crystal  space group  case  theory  remark  electron affinity (EA) [eV]  experiment
CsPt3RbS4(110) slab  Fmm2  film 5.5 angstroms in thickness  DFT (PBEsol)  -  3.17  -
PPbTe3  R-3  two-dimensional structure, thickness of 2 layers  HSE06@PBE  -  3.87  -
hafnium zirconate(010) slab  P2_1/m  film 3.6 angstroms in thickness  PBE0@PBE  -  1.35  -
hafnium(IV) oxide  -  (001) thin film, thickness: approx. 10 Å  DFT (PBE)  -  3.66  -
potassium bismuth disulfide(11-20) slab  R-3m  film 8.2 angstroms in thickness  HSE06@PBE  -  2.16  -
N2ScY(010) slab  C2/m  film 8.3 angstroms in thickness  DFT (PBEsol)  -  2.70  -
lutetium sesquioxide  -  (0001) thin film, thickness: approx. 12 Å  hybrid DFT (HSE06)  -  2.28  -
Cl2KNa(11-20) slab  R-3m  film 4.3 angstroms in thickness  DFT (LDA)  -  1.98  -
Hg5S3Te2(11-20) slab  R3m  film 8.8 angstroms in thickness  DFT (r2SCAN)  -  4.31  -
1T-hafnium(IV) sulfide  P-3m1  two-dimensional structure, thickness of 4 layers  PBE+D3(BJ)  -  5.22  -
BiSbSe3  R3m  two-dimensional structure, thickness of 2 layers  hybrid DFT (HSE06)  doubtful  5.02  -
HgTe  F-43m  (110) surface, 6.9 Å film  DFT (PBEsol)  -  4.11  HgTe (F-43m): electron affinity 5.5 eV
KS2Sb(001) slab  C2/c  film 5.8 angstroms in thickness  LAK  -  3.21  -
h-MgO  P63/mmc  (11-20) surface, 10.5 Å film  DFT (PBEsol)  -  2.23  MgO (Fm-3m): electron affinity 0.85 eV
Cl2P2TiZr  -  Ga_Ti in a sheet, 1 out of 6  DFT (r2SCAN)  doubtful  6.02  -
boron monophosphide  P6_3/mmc  two-dimensional structure, thickness of 2 layers  DFT (PBEsol)  -  4.86  -